Simulation summary

compound  space group  theory  remark  result
SnCuIrTi  F$\bar{4}$3m  r2SCAN  -  formation energy -0.44 eV/atom
FeMnSe$_4$  C2/m  r2SCAN+rVV10  -  volume 20.2 Å³/atom
C$_4$H$_8$Cl$_2$N$_8$Zn  P$\bar{1}$  r2SCAN + spin-orbit coupling  -  valence spin splitting 0.00 meV; valence spin splitting coefficient α 0.00 eV Å; conduction spin splitting 0.00 meV; conduction spin splitting coefficient α 0.00 eV Å
VNb$_2$Ti$_2$B$_6$  Cmmm  r2SCAN  -  nearest neighbours (B–B) 1.72 Å; nearest neighbours (Nb–B) 2.34 Å; nearest neighbours (Ti–B) 2.35 Å; nearest neighbours (V–B) 2.39 Å
Sn$_2$In$_2$CuAgS$_8$  Imm2  r2SCAN  -  r2SCAN gap without the coupling 0.76 eV
Zn$_2$Cu$_2$Sc  I4/mmm  r2SCAN  -  quadrupole coupling size (Cu) 20.6 MHz; highest NQR line (Cu) 10.3 MHz; field gradient Vzz (Zn) -2.96 ×10²¹ V/m²; field gradient's asymmetry (Zn) 0.00; quadrupole coupling size (Zn) 8.74 MHz; highest NQR line (Zn) 2.62 MHz
Ag2CuCl2F  Cmc21  r2SCAN+rVV10  -  distance to the next valence band 0.10 eV
ErSi2  I41/amd  r2SCAN  -  reflectance (450 nm) 58 %; reflectance (550 nm) 61 %; reflectance (633 nm) 63 %; reflectance (650 nm) 64 %
Sm$_2$As$_4$O$_9$  P$\bar{1}$  r2SCAN shifted to the HSE06 gap  4f levels left out  onset of direct absorption at 1 per μm 4.61 eV; computed onset above band gap 0.14 eV; onset of direct absorption at 10 per μm 5.14 eV; direct absorption at 589 nm 0.00 per μm; efficiency of an ideal solar cell 0.5 μm thick by direct absorption 0.0 %
IrMg$_4$Ca  Pmma  r2SCAN  -  mean Bader basin volume (Ca) 17.3 Å³; mean Bader basin volume (Mg) 15.4 Å³; mean Bader basin volume (Ir) 59.5 Å³
PdY$_3$O  Cmcm  r2SCAN  -  width of hyperbolic range 0.00 eV; mean interband ε2 from 800 to 2500 nm 27
RuCrF$_6$  R$\bar{3}$  r2SCAN+U  -  gap slope with pressure -12.0 meV/GPa; computed gap slope with log volume 0.55 eV; computed least direct gap slope with log volume 0.24 eV; log moment slope with log volume 0.13; hydrostatic bulk modulus 46.1 GPa